Simulation summary

When a C atom (in C6H7; bonded to 3 C, and to Ni of the surface) of reacted Pt(MeCp)Me3 (split into C2H6Pt (on Ni and Si), C6H7 (on Ni and Si) and CH3 (on Si)) on clean NiSi(010) (Pnma setting, b the shortest axis) (surface coverage 0.89 nm⁻²) is calculated with r2SCAN ΔSCF on r2SCAN+rVV10 geometries (remark: not checked against measurements; the thin slab distorts; the surface is metastable, as it has a lower form; other products may be lower), the core-level C 1s binding-energy shift (relative to C bonded to 3 C and Pt in gaseous Pt(MeCp)Me3, after adding the adsorbate-free surface's work function) is -1.26 eV, the initial-state part of the C 1s shift (relative to C bonded to 3 C and Pt in gaseous Pt(MeCp)Me3, after adding the adsorbate-free surface's work function) is 0.97 eV and the final-state (screening) part of the C 1s shift (relative to C bonded to 3 C and Pt in gaseous Pt(MeCp)Me3, after adding the adsorbate-free surface's work function) is -2.23 eV.
When a Zn atom (neighbours O at 1.92, 2.02 and 2.04 Å; H at 1.63 Å; nearest metal Zn at 2.91 Å; 1.63 Å from the defect) at interstitial H (charge -1; as H on metal; nearest metals Zn at 1.6 Å, Zn at 1.9 Å, In at 2.0 Å, Zn at 2.2 Å and In at 3.4 Å) in amorphous In-Ga-Zn-O (In:Ga:Zn = 5:1:6) is calculated with LAK on r2SCAN geometries (remark: such values missed their lab check; a learned potential made the glass; usually not the lowest form at this charge; the sign means little, as η is near 1), the ⁶⁷Zn quadrupolar coupling constant C_Q is 26.4 MHz and the η (EFG) is 0.95.
When hydrolysis by water of the Si-Si bond of Si(OH)₃-Si(OH)₃ in aqueous solution (cluster model of silicon) (extra explicit H2O: 3, medium: pure water, mechanism: associative) is calculated with LC-ωPBE-D3(BJ)/SMD//B3LYP-D4 (remark: this method missed its lab check), the Gibbs free energy barrier at 25 °C (largest rise from the reactants or any preceding minimum) is 123.9 kJ/mol and the log₁₀(k_TST/s⁻¹) per bond (pure H₂O, 25 °C) is -8.9.
We ran harmonic transition-state theory on optB88-vdW//rev-vdW-DF2 on CCHCHCHCHC* + O* → CCHCHCHCC* + OH* on Ir(100) (remark: the same calculation in rev-vdW-DF2 missed its lab check on barriers) and found that its log10 of the forward rate coefficient in s⁻¹ per surface site at 200 °C, for unit coverages of the reactants is 1.9, its log10 of the forward rate coefficient in s⁻¹ per surface site at 300 °C, for unit coverages of the reactants is 4.0, its log10 of the forward rate coefficient in s⁻¹ per surface site at 400 °C, for unit coverages of the reactants is 5.5 and its log10 of the backward rate constant in site⁻¹ s⁻¹ at 300 °C and unit coverages is 1.0.